Q: What does GGA-PBEsol give for a germanium substitutional on gallium (GeGa) (5-fold site) in La<sub>2</sub>Pt<sub>4</sub>Ga<sub>3</sub>Si [C222, #21] (site fraction 1/9)?
A: The substitution energy is -0.10 eV.

Task: estimate the r2SCAN+SOC result for Bi substituting for Ge in Mg4Ir2GeSi [P-6m2] (1 in 4) (remark: doubtful: it includes the strain energy of another functional's geometry).
Answer: substitution energy 1.86 eV

Task: estimate the r2SCAN+SOC result for an antimony substitutional on bismuth (SbBi) (11-fold site) in a sheet of CuBi (site fraction 1/16) (remark: doubtful: it includes the strain energy of another functional's geometry).
Answer: substitution energy -0.02 eV

Task: estimate the HSE result for an aluminum substitutional on silicon (AlSi) in NaInSi<sub>2</sub>O<sub>6</sub> pyroxene (site fraction 1/8).
Answer: substitution energy 2.60 eV

Q: What does GGA-PBEsol give for a phosphorus substitutional on nitrogen (PN) (next to 4 Al) in WMoAl<sub>2</sub>N<sub>4</sub> [P3m1, #156] (site fraction 1/16)?
A: The substitution energy is 4.91 eV.

Task: estimate the HSE06+D3(BJ) result for an antimony substitutional on silicon (SbSi) in InSiS<sub>3</sub> [P-31m, #162] (site fraction 1/6) (remark: doubtful: it includes the strain energy of another functional's geometry).
Answer: substitution energy 2.50 eV

Q: What does GGA-PBEsol give for an iridium substitutional on magnesium (IrMg) in B1 magnesium selenide (site fraction 1/16) (remark: doubtful)?
A: The substitution energy is 4.20 eV.

Task: estimate the r2SCAN+rVV10 result for a substitutional molybdenum impurity (MoRh) in fcc rhodium (site fraction 1/27).
Answer: substitution energy -1.28 eV